DFT results

With HSE06, we obtain for Ca2NiAuIn4 (Amm2) a cell volume per atom of 22.8 Å³/atom.
Calculations on Mo2Ge (P-3m1) with HSE03 yield a cell volume per atom of 15.1 Å³/atom.